the reaction NH3* → NH2* + H* on Ru(0001) precovered with 2.0 CH2CHCHCH2 per nm², 1.02 nm² cell; optB88-vdW//rev-vdW-DF2 (remark: the same calculation in rev-vdW-DF2 missed its lab check on clean surfaces' barriers); activation barrier from the adsorbed reactant 1.12 eV; reverse activation barrier from the separately adsorbed products 1.45 eV; energy of the transition state less that on the clean surface, both relative to the gas 0.23 eV
surface reaction Mo((CH3)3CN)Cl2* = MoCl2* + (CH3)3CN* at Mo(110); rev-vdW-DF2 (remark: this method missed its lab check; a bond is so stretched that an adsorbate may be little more than its pieces); activation barrier from the adsorbed reactant 0.54 eV